Computed values

Q: What does r2SCAN meta-GGA give for Co3Ru4 (space group R-3m)?
A: The density is 11.01 g/cm3, the energy relative to competing phases is 188 meV atom⁻¹, the cohesive energy is 5.44 eV atom⁻¹ and the density of states at the Fermi level is 0.88 per eV per atom.

Task: estimate the r2SCAN meta-GGA result for NTi3Zn2 (space group P4132).
Answer: mean atomic volume 13.2 Å³/atom

Task: estimate the r2SCAN meta-GGA result for Fe5Ni3(221) (space group Cmmm).
Answer: adsorption energy of the undissociated H2O molecule with the r²SCAN meta-GGA -0.59 eV

Q: What does r²SCAN+rVV10 give for K16PbS16Se8Si7 (space group Cm)?
A: The density is 2.65 g/cm3, the energy relative to competing phases is 37 meV atom⁻¹ and the cohesive energy is 3.74 eV atom⁻¹.

Task: estimate the r²SCAN0 result for Ca8HoO32Sr23 (space group P4/mmm) (remark: 4f levels left out).
Answer: calculated bandgap energy 0.00 eV

Task: estimate the DFT-LDA result for C2SiV5 (space group I4/mcm).
Answer: density 6.25 g/cm3, energy relative to competing phases -9 meV atom⁻¹ and density of states at the Fermi level 0.42 per eV per atom

Task: estimate the r2SCAN meta-GGA result for CdGe2Ho2(100) (space group P4/mbm).
Answer: surface energy γ 1.18 J/m²

Task: estimate the a search for surface states (r²SCAN) result for Hf3O8Sn (space group P2).
Answer: calculated band gap narrowing due to unoccupied surface states 0.45 eV, calculated band gap narrowing due to occupied surface states 0.58 eV and calculated portion of the bandgap spanned by surface states 1.03 eV

Task: estimate the r²SCAN+rVV10 result for Cs2S4Zn3 (space group Ibam).
Answer: density 4.34 g/cm3, energy relative to competing phases -40 meV atom⁻¹ and cohesive energy 3.29 eV atom⁻¹
Experiment gives it a density of 4.22 g/cm³ (Cs2Mn3S4 type, directly measured density).

Q: What does r2SCAN meta-GGA give for B4Hf3Nb (space group Amm2)?
A: The density is 11.16 g/cm3, the energy relative to competing phases is 23 meV atom⁻¹, the cohesive energy is 7.08 eV atom⁻¹ and the density of states at the Fermi level is 0.38 per eV per atom.

Q: What does r2SCAN meta-GGA give for As4FeRh (space group P2/m)?
A: The magnetic moment is 0.00 Bohr magnetons per atom.

Q: What does r2SCAN meta-GGA give for HfZr (space group P-6m2)?
A: The G-modulus is 62 GPa and the elastic modulus is 155 GPa.

Q: What does HSE06 hybrid DFT give for the neutral O vacancy in MoNa2O4 (space group Fd-3m) (oxygen-rich environment)?
A: The energy of formation is 4.91 eV.

Task: estimate the r2SCAN meta-GGA result for a neutral Sn vacancy in SnTe (space group R3m).
Answer: ΔM_tot per vacancy 0.00 Bohr magnetons

Task: estimate the an optimally tuned hybrid (PBE-based) result for chalcopyrite AgAlSe2.
Answer: tuned short-range Fock exchange fraction α 35.4 % and spread of the WF selected for tuning 2.34 Å²

Task: estimate the r2SCAN meta-GGA result for IrTiZr(201) (space group Pnma).
Answer: workfunction 3.49 eV